Calculated properties

crystal & space group & system & method & result & experiment \\
\hline
Sn$_2$S$_3$Se & Imm2 & +2.4% axial strain in the [100] direction & vdW-DF & calculated energy gap 0.90 eV & - \\
NbTi$_3$C$_4$ (niobium titanium carbide) & Pmmm & under biaxial strain of +2.4% in the (001) plane & PBEsol & longest Ti–neighbour distance in the first coordination sphere 2.220 Å; out-of-plane strain normal to (001) -1.240 % & - \\
Ti$_4$VCN$_4$ & R3m & - & GFN1-xTB (tight binding) & single-crystal elastic constant C44 103.0 GPa & - \\
germanium(IV) selenide (GeSe$_2$) & Fdd2 & - & LDA & calculated energy gap 1.21 eV & GeSe2 (amorphous): optical gap = 2.2 eV (optical absorption) \\
GeSnSTe & P4/mmm & at 4 GPa & r2SCAN & volume per atom 24.6 Å³ per atom & - \\
InAl$_3$P$_2$As$_2$ & Pmm2 & -0.8% axial strain in the [100] direction & HSE06@PBE & calculated minimum direct energy gap 1.992 eV & - \\
Bi2YAlO6 & P4/mmm & - & CHGNet 0.3.0 (machine-learned potential) & volume per atom 13.7 Å³ per atom & - \\
TaMoO$_4$ (tantalum molybdenum oxide) & I4$_1$md & - & PBEsol & enthalpy of formation -2.39 eV/atom & - \\